DFT results

compound  theory  remark  result
Pb(111) grown on Ag₂SO₄(001)  r²SCAN+rVV10  this method failed a lab check: work of separation  work of separation 0.840 J/m^2
HfO₂(100) (polar orthorhombic hafnia type)/NiAl(110) interface  r²SCAN+rVV10  -  film–substrate separation 1.80 Å
Fm-3m NdSe(100) on P63/mmc SrAgP(10-14), fit 2  r²SCAN+rVV10  -  minimum interfacial distance 2.89 Å; interface dipole (ID) -0.384 eV
NdZn(111) grown on Cu(111)  r²SCAN+rVV10  -  work of separation 2.78 J/m^2; minimum interfacial distance 2.46 Å; Φ(NdZn) − Φ(Cu) -1.08 eV
LaBO₃(101) grown on ZnO(101̄0)  r²SCAN+rVV10  -  work of separation 1.13 J/m^2; minimum interfacial distance 2.01 Å; interface dipole (ID) -0.726 eV
SrSn(010) grown on ScPO₄(110)  r²SCAN+rVV10  this method failed a lab check: work of separation  work of separation 0.898 J/m^2
Y₃GaO₆(110) contacted by Co₂Si(100)  r²SCAN+rVV10 with HSE06 band edges  this method failed a lab check: a barrier's change between two metals on one substrate  φBn 1.59 eV; φBp 3.85 eV
Ba₂ZnAs₂(010) grown on BaSe(100)  r²SCAN+rVV10  -  work of separation 0.823 J/m^2; minimum interfacial distance 3.26 Å; interface dipole (ID) -0.316 eV
P63/mmc Os(10-11) on Fm-3m Au(111)  r²SCAN+rVV10  -  work of separation 3.44 J/m^2; minimum interfacial distance 2.70 Å; Φ(Os) − Φ(Au) 0.212 eV
CaMg₂Bi₂(0001) on Ge(111)  r²SCAN+rVV10 with HSE06 band edges  -  VBO (CaMg₂Bi₂ relative to Ge) 0.404 eV; CBO (CaMg₂Bi₂ relative to Ge) 0.303 eV
Tl(101̄0) grown on LaCuOS(001)  r²SCAN+rVV10  this method failed a lab check: work of separation  work of separation 0.994 J/m^2
Na(110) grown on Nb₃Au(110)  r²SCAN+rVV10  -  work of separation 1.48 J/m^2; minimum interfacial distance 3.17 Å; Φ(Na) − Φ(Nb₃Au) -1.30 eV
WSe₂/Bi₂Te₃ vdW heterojunction  r²SCAN+rVV10 with HSE06 band edges  this method failed a lab check: barrier for holes  VBO (Bi₂Te₃ relative to WSe₂) -0.361 eV
Pr₂O₂Se(011̄1) on AgAlSe₂(110), fit 2  r²SCAN+rVV10 with HSE06 band edges  4f levels left out  VBO (Pr₂O₂Se relative to AgAlSe₂) 0.384 eV; CBO (Pr₂O₂Se relative to AgAlSe₂) 1.07 eV
NbIr₃(100) grown on Cu₂ZnGeSe₄(001)  r²SCAN+rVV10  -  minimum interfacial distance 2.55 Å; interface dipole (ID) 0.272 eV
RbErS₂(101̄4) on Ge(110)  r²SCAN+rVV10 with HSE06 band edges  4f levels left out  VBO (RbErS₂ relative to Ge) -2.02 eV; CBO (RbErS₂ relative to Ge) 0.471 eV